DFT results

Rb2AsF5 (I4mm), on the lattice of Cs2AsF5 by rSCAN -> calculated band gap 5.32 eV